First-principles data

| formula | case | method | remark | result |
|---|---|---|---|---|
| gaseous MnO2F | name: fluorodioxomanganese | CCSD(T)//ωB97X-D3(BJ) | not checked against measurements; a large triples correction; a ground state's spin is unsure; spin-contaminated | adiabatic ionization potential with rearrangement of the cation 10.50 eV; EA_v 2.50 eV; adiabatic electron affinity (AEA) 3.03 eV |
| gaseous MoCp2Me | name: bis(cyclopentadienyl)(methyl)molybdenum | ωB97M-V//ωB97X-D3(BJ) | not checked against measurements; a ground state's spin is unsure | adiabatic ionisation potential (AIP) 5.86 eV |
| gaseous CH3CHCCCH2CH3 | - | ωB97M-V//ωB97X-D3(BJ) | not checked against measurements | adiabatic ionisation potential (AIP) 7.08 eV |
| gaseous GaCl2Br | name: bromodichlorogallium | CCSD(T)//ωB97X-D3(BJ) | not checked against measurements | adiabatic ionisation potential (AIP) 10.93 eV; EA_v 0.55 eV; adiabatic electron affinity (AEA) 1.91 eV; E(neutral) − E(anion) at the anion's equilibrium geometry 3.19 eV |
| gaseous Rh(NH2)2 | name: diamidorhodium | ωB97M-V//ωB97X-D3(BJ) | not checked against measurements; a ground state's spin is unsure; spin-contaminated | adiabatic ionisation potential (AIP) 7.78 eV |
| gaseous GeCl2 | name: germanium dichloride | CCSD(T)//ωB97X-D3(BJ) | not checked against measurements | adiabatic ionisation potential (AIP) 10.16 eV; EA_v 1.19 eV; adiabatic electron affinity (AEA) 1.43 eV; E(neutral) − E(anion) at the anion's equilibrium geometry 1.67 eV |
| gaseous COBr2 | name: carbonyl bromide | CCSD(T)//ωB97X-D3(BJ) | not checked against measurements | IE_ad (cation made up of loosely associated fragments) 10.42 eV; EA_v 0.10 eV; adiabatic electron affinity (AEA) 1.84 eV; E(neutral) − E(anion) at the anion's equilibrium geometry 3.67 eV |
| gaseous CuF2 | name: copper difluoride | CCSD(T)//ωB97X-D3(BJ) | not checked against measurements; a ground state's spin is unsure | adiabatic ionisation potential (AIP) 13.41 eV |
| gaseous C4H8N (SMILES [CH]1CCCN1) | - | ωB97M-V//ωB97X-D3(BJ) | not checked against measurements | adiabatic ionisation potential (AIP) 5.24 eV |
| gaseous NbF5(PH3) | name: pentafluoro(phosphine)niobium | B2GP-PLYP-D3(BJ)//ωB97X-D3(BJ) | not checked against measurements; DFT may falsely share the charge between the ion's pieces | IE_ad (cation made up of loosely associated fragments) 9.72 eV |
| gaseous TiF2 | name: titanium difluoride | PBE0-D3(BJ)//ωB97X-D3(BJ) | not checked against measurements | adiabatic ionisation potential (AIP) 7.89 eV; EA_v 0.85 eV; adiabatic electron affinity (AEA) 0.84 eV; E(neutral) − E(anion) at the anion's equilibrium geometry 0.95 eV |
| gaseous ReO2 | name: rhenium dioxide | PBE0-D3(BJ)//ωB97X-D3(BJ) | not checked against measurements; a ground state's spin is unsure | adiabatic ionisation potential (AIP) 9.30 eV |
| gaseous Si(SiMe3)F2 | name: difluoro(trimethylsilyl)silicon | CCSD(T)//ωB97X-D3(BJ) | - | adiabatic ionisation potential (AIP) 6.76 eV |
| gaseous SiMe(NHtBu) | name: (tert-butylamido)(methyl)silicon | ωB97M-V//ωB97X-D3(BJ) | not checked against measurements | adiabatic ionisation potential (AIP) 7.52 eV |
| gaseous GeH2I2 | name: diiodogermane | PBE0-D3(BJ)//ωB97X-D3(BJ) | not checked against measurements | adiabatic ionization potential with rearrangement of the cation 9.04 eV; adiabatic electron affinity (AEA) 1.63 eV |
| gaseous Pt(CO)3 | name: tricarbonylplatinum | r²SCAN-D4//ωB97X-D3(BJ) | - | adiabatic ionisation potential (AIP) 8.72 eV |
| gaseous Ga(nPr) | name: propylgallium | ωB97M-V//ωB97X-D3(BJ) | not checked against measurements | adiabatic ionisation potential (AIP) 7.28 eV |
| gaseous CoCl3 | name: cobalt trichloride | r²SCAN-D4//ωB97X-D3(BJ) | not checked against measurements; an electronic state is unsure | adiabatic ionization potential with rearrangement of the cation 11.45 eV |
| gaseous CH2NMe2 | name: dimethylaminomethyl radical | r²SCAN-D4//ωB97X-D3(BJ) | - | adiabatic ionisation potential (AIP) 5.67 eV |
| gaseous MoCl5(SMe) | name: pentachloro(methanethiolato)molybdenum | ωB97M-V//ωB97X-D3(BJ) | not checked against measurements; spin-contaminated | adiabatic ionization potential with rearrangement of the cation 7.75 eV; EA_v 3.56 eV; adiabatic electron affinity (AEA) 4.50 eV |
| gaseous RuMeCl2 | name: dichloro(methyl)ruthenium | ωB97M-V//ωB97X-D3(BJ) | not checked against measurements; a ground state's spin is unsure | adiabatic ionisation potential (AIP) 9.22 eV |
| gaseous AsF2Br | name: bromodifluoroarsine | PBE0-D3(BJ)//ωB97X-D3(BJ) | not checked against measurements | adiabatic ionisation potential (AIP) 10.95 eV; adiabatic electron affinity (AEA) 1.44 eV; E(neutral) − E(anion) at the anion's equilibrium geometry 3.55 eV |
| gaseous BCl2(NHMe) | name: dichloro(methylamino)borane | PBE0-D3(BJ)//ωB97X-D3(BJ) | not checked against measurements | adiabatic ionisation potential (AIP) 9.53 eV |
| gaseous SiHCl3 | name: trichlorosilane (TCS) | r²SCAN-D4//ωB97X-D3(BJ) | - | adiabatic ionisation potential (AIP) 11.07 eV |
| gaseous Zn(NHMe) | name: (methylamido)zinc | r²SCAN-D4//ωB97X-D3(BJ) | not checked against measurements; a ground state's spin is unsure; the ion is at best metastable | adiabatic ionisation potential (AIP) 7.68 eV |
| gaseous CoH(CO) | name: carbonylhydridocobalt | ωB97M-V//ωB97X-D3(BJ) | not checked against measurements; a ground state's spin is unsure | adiabatic ionisation potential (AIP) 8.13 eV |
| gaseous CF3CF2CHF | - | ωB97M-V//ωB97X-D3(BJ) | not checked against measurements | adiabatic ionisation potential (AIP) 9.47 eV |
| gaseous NiCl2(NHMe2) | name: dichloro(dimethylamine)nickel | B2GP-PLYP-D3(BJ)//ωB97X-D3(BJ) | not checked against measurements; a ground state's spin is unsure | IE_ad (cation made up of loosely associated fragments) 9.42 eV |
| gaseous c-C5F10 | name: decafluorocyclopentane | r²SCAN-D4//ωB97X-D3(BJ) | - | adiabatic ionisation potential (AIP) 11.22 eV |
| gaseous GeCl4(py) | name: tetrachloro(pyridine)germanium | B2GP-PLYP-D3(BJ)//ωB97X-D3(BJ) | not checked against measurements; DFT may falsely share the charge between the ion's pieces | IE_ad (cation made up of loosely associated fragments) 8.94 eV |
| gaseous Mo(C2H4)(CO)5 | name: pentacarbonyl(ethylene)molybdenum | ωB97M-V//ωB97X-D3(BJ) | not checked against measurements; far from the other functionals | adiabatic ionisation potential (AIP) 7.45 eV |
| gaseous NiCl2(NH3) | name: amminedichloronickel | B2GP-PLYP-D3(BJ)//ωB97X-D3(BJ) | not checked against measurements; a ground state's spin is unsure | adiabatic ionisation potential (AIP) 9.91 eV |